First-principles data

formula; symmetry; case; functional; remark; result
cubic RhAl; Pm-3m; suspended (110)-oriented film, 0.63 nm in thickness,, slab of 3 atomic layers, ordered Cl adlayer (8 atoms/nm²) on the top surface, 300 K, transport along [1-10]; RPBE on rescaled r2SCAN geometries; "not checked against measurements; the adsorbed atoms are so close that they probably repel and overlap"; "Sharvin conductance per width G_Sh/W at a Fermi-level offset of -0.2 eV 2.41 G₀/nm; Sharvin conductance per width G_Sh/W at a Fermi-level offset of -0.1 eV 3.00 G₀/nm; Sharvin conductance per width G_Sh/W at a Fermi-level offset of +0.1 eV 3.03 G₀/nm; Sharvin conductance per width G_Sh/W at a Fermi-level offset of +0.2 eV 2.65 G₀/nm"
the reaction AlHCl2* → AlCl2* + H* on Mo(110); -; -; RPBE//rev-vdW-DF2; this method puts whole depositions too far uphill; Δ_rE for separately adsorbed species -0.15 eV
AlMe2(OiPr) adsorbed on fluorinated wurtzite ZnO(10-10), with 11.9 F per nm²; -; adsorbed without dissociation, 0.75/nm²; r2SCAN+rVV10; "the surface is metastable, as it has a lower form; at best metastable, as a reacted form is lower in r2SCAN+rVV10; a bond of the surface opens"; "sum of the net atomic Bader charges over the adsorbate 0.20 e; change in vacuum level on adsorption -0.55 eV"
gaseous BHI2; -; 10 Pa diluted in 100 Pa N2; unimolecular rate theory on ωB97M(2)//PBE0-D3(BJ); the same calculation in ωB97M-V missed its lab check on main-group rates; "base-10 logarithm of the total one-step unimolecular dissociation rate in s⁻¹ at 100 °C -35.0; base-10 logarithm of the total one-step unimolecular dissociation rate in s⁻¹ at 200 °C -25.1; base-10 logarithm of the total one-step unimolecular dissociation rate in s⁻¹ at 300 °C -18.7; base-10 logarithm of the total one-step unimolecular dissociation rate in s⁻¹ at 400 °C -14.2"
C2H2 adsorbed on Ir(111) already carrying 15.5 Zn adatoms per square nanometre; -; supercell area of 1.03 nm²; rev-vdW-DF2; -; "shortest C–Zn bond length between adsorbate and surface 2.01 Å; intra-adsorbate C–H bond length 1.10 Å; adsorbate C–C bond length 1.37 Å"
amorphous HfO2 with 6.7 OH per nm²; -; reaction OH* + EtSH → SEt* + H2O (EtSH = ethanethiol), 1.19 nm² cell; rev-vdW-DF2//r2SCAN+rVV10; "not checked against measurements; one patch of a glass that a learned potential made"; "energy of the adsorbed products relative to the separated reactants -0.65 eV; ΔE_r for non-interacting reactants going to non-interacting products 0.15 eV; energy of the separated products relative to the separated reactants, with surface annealing 0.07 eV; product desorption energy 0.81 eV"
Ni-doped m-ZrO2 (P21/c), 9.38 cat% Ni, with 4.69% compensating O vacancies; -; fully relaxed, single Zr29Ni3O61 SQS; r2SCAN; not checked against measurements; ε_∞ (mean) 4.79
substitutional defect Sb_In in an unsupported InSe sheet one monolayer thick; -; -; dielectric-dependent range-separated hybrid r2SCAN; such values missed their lab check; "double donor level (+2/+1) above E_v 0.72 eV; double donor level (+2/+1) below E_c 2.46 eV; ε(+2/+1) vs. vacuum -6.22 eV; donor level (+1/0) above E_v 1.29 eV; donor level (+1/0) below E_c 1.89 eV; ε(+1/0) vs. vacuum -5.66 eV"
α-cristobalite SiO2(101) with single silanols (one OH per surface Si) at 4.9 per nm²; -; "reaction O-SiH(NMe2)2* + H2O + H2O → O-SiH(NMe2)(OH)* + HNMe2 + H2O (co-reactant's ligand exchange; following O-H* + SiH(NMe2)3 → O-SiH(NMe2)2* + HNMe2; the grafted Si is bonded to one O of the surface), 1.63 nm² supercell"; r2SCAN+rVV10; this method missed its lab check on barriers; "energy barrier measured from the adsorbed state 0.94 eV; E_TS relative to separated reactants -0.43 eV; reverse activation energy from the adsorbed products 0.75 eV; energetic span δE, max(E_j − E_i) with state j after state i, desorption included 1.20 eV"
cubic W; Im-3m; tensile loading in the [100] direction, uniaxial stress state; r2SCAN; -; elastic modulus E in the small-strain limit 461 GPa
cubic ZrN; Fm-3m; silicon atoms randomly occupying zirconium lattice sites, mean over directions with stationary atoms, defect-to-lattice-site ratio 2.9:100, or 6% of the zirconium positions; r2SCAN + Kubo-Greenwood on PBEsol geometries; not checked against measurements; "ρ_res 31.7 micro-ohm cm; residual electrical resistivity normalized by defect concentration 11 μΩ cm per % of sites"
gaseous SiH3(CF3); -; name: (trifluoromethyl)silane; ωB97X-D3(BJ); -; "net Hirshfeld charge on the Si atom 0.32 e; Hirshfeld charge on each H atom -0.05 e; CF3 Hirshfeld charge -0.16 e"
Lu-doped m-ZrO2 (P21/c), 12.5 cat% Lu, with 3.12% compensating O vacancies; -; fully relaxed, single Zr28Lu4O62 SQS; r2SCAN+rVV10; -; "orientationally averaged static dielectric constant, clamped cell 18.7; lowest principal clamped static permittivity ε^S 15.9; intermediate principal clamped static permittivity ε^S 19.8; maximum principal static dielectric constant, strain-clamped 20.4"
ferroelectric LiTaO3; R3c; Mo at the Ta position (Mo_Ta); G0W0 from r2SCAN + r2SCAN relaxation energies; "less sure for a partly filled d or f shell; a charge may not be stable; the host's gap is unsure; not converged with the cell's size; not checked against measurements"; donor level (+1/0) above E_v 3.58 eV
Si(001)-(2×1) with all other surface sites capped by Cl; -; reaction SbCl3(g) → SbCl2* + Cl* (dissociative adsorption) at the two atoms of one dimer (bare Si and bare Si), 2.36 nm² supercell; r2SCAN+rVV10; -; "formed Sb-Si bond length in the final state (FS) 2.64 Å; formed Cl-Si bond length in the final state (FS) 2.06 Å"
amorphous InGaZnO4 of low density (5.53 g/cm³); -; "O atom (bonded to 2 In, 1 Ga and 1 Zn; 2.93 Å from the defect) at an O vacancy holding two H (charge 0; as two H on metals; the missing O was bonded to 2 In and 2 Zn; nearest metals In at 2.0 Å, Zn at 2.2 Å, In at 2.3 Å, Zn at 2.5 Å and Zn at 3.5 Å)"; HSE06 on r2SCAN geometries; "such values missed their lab check; a learned potential made the glass"; NQCC C_Q for ¹⁷O -4.10 MHz
MeSH adsorbed on TiN(111), with a full layer of NH in the places of the next N; -; adsorbed without dissociation, 1.08/nm²; rev-vdW-DF2; "not checked against measurements; an idealized termination"; adsorption energy E_ads (negative = exothermic) -0.29 eV
bare (110) face of NiAl; -; "O atom (bonded to C, and to Al of the surface; accepting an H bond from O) of intact adsorbed hexafluoroacetylacetone (enol), adsorbed at an areal density of 1.08/nm²"; r2SCAN ΔSCF on r2SCAN+rVV10 geometries; its lab check passed, but had no case like this; O 1s BE (vs. E_F, one-point calibration to experiment) 531.17 eV
aqueous oxidation of the Si-Si bond of SiH2-SiH2 in the ring SiH2(SiH2)3 (a cluster model of amorphous silicon) by peracetic acid; -; 1 M etchant, +3 explicit H2O, multi-step oxidation; ωB97M-V/SMD//B3LYP-D4; this method missed its lab check; "in vacuo electronic energy contribution to the free energy of activation at 25 °C 83.2 kJ mol⁻¹; continuum solvation correction ΔΔG_solv to the free-energy barrier at 25 °C -38.7 kJ mol⁻¹; ZPE correction to the activation free energy at 25 °C -2.2 kJ mol⁻¹; thermal enthalpy contribution to ΔG‡ at 25 °C 0.1 kJ mol⁻¹; entropy correction (-TΔS) to the Gibbs activation energy at 25 °C 51.1 kJ mol⁻¹"
the reaction SiFI2* → SiI2* + F* on Si-terminated NiSi2(111); -; -; rev-vdW-DF2; a reactant or product has no intact minimum; "breaking F-Si bond distance at the TS 1.84 Å; abs(ν_imag) at the TS, rigid slab 109 1/cm; net Bader charge of the adsorbate at the transition state -0.41 e; ZPE correction to E_a,fwd -0.04 eV"
the gas-phase dissociative ionization e⁻ + ReO2Cl3 → ReOCl3⁺ + O + 2 e⁻; -; -; ωB97M-V//ωB97X-D3(BJ); not checked against measurements; thermochemical reaction threshold ΔE(0 K) 13.22 eV
an isolated pair of neutral Ni and W atoms; -; lowest electronic state found, head-on collision, by centre-of-mass energy; scalar-relativistic r2SCAN; not checked against measurements; "minimum internuclear distance at a collision energy of 300 eV 0.850 Å; minimum internuclear distance at a collision energy of 1000 eV 0.645 Å; minimum internuclear distance at a collision energy of 3000 eV 0.4712 Å"
one Ga atom on free-standing monolayer h-BN with a four-atom hole (one N and its three neighbours) whose 6 rim atoms are replaced by O; -; -; r2SCAN+rVV10; this method missed its lab check; "adsorption energy at the most stable site, relative to the isolated atom (positive = bound) 0.41 eV; energy at the penetration transition state, referenced to the free atom -0.04 eV; energy of the Ga atom at its global minimum site, bulk Ga as reference 2.62 eV; energy of the penetration transition state referenced to bulk Ga 2.99 eV; energy of the lowest-energy site referenced to the adatom on the pristine sheet -0.09 eV; energy at the through-sheet saddle point with respect to an adatom on the defect-free sheet 0.28 eV"
polar orthorhombic (Pca21) Hf0.5Zr0.5O2 with Y on 6.25% of the cation sites, compensating vacancies on 1.56% of the O sites and uncompensated vacancies on 3.12% of the O sites; -; stress-free, one quasi-random Hf15Zr15Y2O61 cell, uniform polarization reversal through the tetragonal structure; r2SCAN+rVV10; -; "saddle-point volume per cation site 33.75 Å3; computed energy gap (at the transition state) 1.35 eV"